Computed values

Within r2SCAN with spin-orbit coupling, ScRhSe (space group F4̄3m, #216) is found to have an inversion energy by r2SCAN (negative if inverted) of -0.32 eV.